Computed values

Compound, Case, Method, Remark, "σ_peak (O K-edge absorption, 1st of 3 peaks) [Mb]", O K-edge XAS peak cross-section (peak 2 of 3) [Mb], Absolute height of the 3rd of 3 oxygen K-edge absorption peaks [Mb]
amorphous InGaZnO4 of low density (5.24 g/cm³), "O atom (neighbours Ga at 1.89 Å (which has 4 O), In at 2.12 Å (3 O), In at 2.15 Å (5 O); 3.39 Å from the defect) at an O vacancy (charge 0; the missing O was bonded to 2 In and 2 Zn; nearest metals In at 1.5 Å, Zn at 2.3 Å, In at 2.3 Å, Zn at 3.3 Å and Ga at 3.4 Å), 1 eV broadening, energy scale calibrated to ZnO's measured peak", r2SCAN with half a core hole, not checked against measurements; a learned potential made the glass, 0.77, 1.28, 0.58